Computed values

| formula | space group | case | functional | remark | surface energy [J/m^2] |
|---|---|---|---|---|---|
| MoRuAl | I4mm | (110) surface plane, 4.2 Å thick layer | HSE12s | doubtful: it includes the strain energy of another functional's geometry | 2.75 |
| FrHPo | Amm2 | (010) surface plane, 12.5 Å thick layer | HISS | doubtful | 0.17 |
| Fe5Sn | C2/m | (100) surface plane, 14.3 Å thick layer | HSE12s | doubtful: it includes the strain energy of another functional's geometry | 1.55 |
| La2Ag2SiSn | P3m1 | (11-20) surface plane, 9.3 Å thick layer | PET-OMAD-S (machine-learned potential) | - | 1.01 |
| Mg2RhSi | P63/mmc | (10-10) surface, 10.8 Å film | LDA | doubtful: it includes the strain energy of another functional's geometry | 1.86 |
| MgZrSb | I4/mmm | (001) surface plane, 7.4 Å thick layer | HSE12s+SOC | doubtful: it includes the strain energy of another functional's geometry | 0.56 |
| Ti2W | I4/mmm | (110) surface plane, 9.0 Å thick layer | r2SCAN | - | 2.23 |
| CdHg2Se2Te | Cmc21 | (100) surface plane, 6.6 Å thick layer | HSE06 | doubtful: it includes the strain energy of another functional's geometry | 0.13 |
| Cu7Zn2 | P-62m | (10-10) surface plane, 6.0 Å thick layer | HSE06 | doubtful: it includes the strain energy of another functional's geometry | 1.23 |
| SrPtWO6 | P312 | (11-20) surface plane, 10.5 Å thick layer | HSE06 | doubtful: a missing or small moment may come from starting with too little spin, or none | 1.07 |
| Hf6In2S | Fm-3m | (111) surface plane, 10.5 Å thick layer | r²SCAN+D3(BJ) | - | 2.27 |
| Nb2WMo | P4/mmm | (110) surface, 6.8 Å film | r2SCAN | - | 2.93 |
| Na2Ta2SeS3 | P3m1 | (11-20) surface plane, 6.8 Å thick layer | PBEsol | - | 1.30 |
| Ba2GaSe | Cmcm | (001) surface plane, 4.5 Å thick layer | r2SCAN | - | 0.52 |
| Y3PtPd2In3 | P-62m | (10-10) surface plane, 6.6 Å thick layer | HSE06 | doubtful: it includes the strain energy of another functional's geometry | 1.33 |
| ordered Zr0.5Ti1.5N | Amm2 | (010) surface plane, 13.9 Å thick layer | MS1 | doubtful: it includes the strain energy of another functional's geometry | 2.22 |